## (-111)-oriented monoclinic HfO2 after surface hydroxylation (2.3 × 10¹⁴ terminal and 2.3 × 10¹⁴ bridging OH groups/cm²), surface O atom (bonded to 3 Hf; 1.3 Å below the surface's top heavy atom; one of 3 alike)
HSE06 ΔSCF on r2SCAN+rVV10 geometries results
remark: its lab check passed, but had no case like this
O 1s XPS binding energy on the vacuum scale with single-line experimental calibration: 534.73 eV
O 1s binding energy shift relative to the substrate peak: -0.46 eV

## low-cristobalite SiO2 (101) facet terminated by single silanols at 4.9/nm², surface O atom (bonded to H and Si, and to Al of the adsorbate; 0.2 Å above the adsorbate-free surface's top heavy atom) beside the adsorbed product of the step O-SiMe3* + Al2Me6 → O-Al2Me5* + SiMe4 (earlier: SiMe3(NMe2) binds at O-H and loses NMe2 as HNMe2), coverage 0.61 per nm²
HSE06 ΔSCF on r2SCAN+rVV10 geometries results
remark: its lab check passed, but had no case like this; the product may have lower forms
binding energy E_b of the oxygen 1s level with respect to the vacuum level of the surface without adsorbates (calibrated to one measured line): 540.03 eV
O 1s binding energy shift relative to the substrate peak: 2.08 eV

## hydroxylated α-Al2O3(0001) (15.3 bridging OH/nm²), surface O atom (bonded to 2 Al, and to Zr of the adsorbate; level with the adsorbate-free surface's top heavy atom; one of 2 alike) beside the adsorbed product of the step O-H* + O-Zr(NMe2)3* → (O)2Zr(NMe2)2* + HNMe2 (earlier: Zr(NMe2)4 binds at O-H and loses NMe2 as HNMe2), coverage 0.73 per nm²
PBEsol ΔSCF on r2SCAN+rVV10 geometries results
remark: its lab check passed, but had no case like this; the product may have lower forms
binding energy E_b of the oxygen 1s level with respect to the vacuum level of the surface without adsorbates (calibrated to one measured line): 534.12 eV
O 1s binding energy shift relative to the substrate peak: -0.23 eV

## bare a-InGaZnO4, O atom (bonded to 2 H, and to Zn of the surface; donating an H bond to O) of intact adsorbed H2O, coverage 0.86 per nm²
PBEsol ΔSCF on r2SCAN+rVV10 geometries results
remark: its lab check passed, but had no case like this; one small patch, and a learned potential made the glass; at best metastable, as a reacted form is lower
binding energy E_b of the oxygen 1s level with respect to the vacuum level of the surface without adsorbates (calibrated to one measured line): 539.46 eV
O 1s binding energy shift relative to the substrate peak: 3.37 eV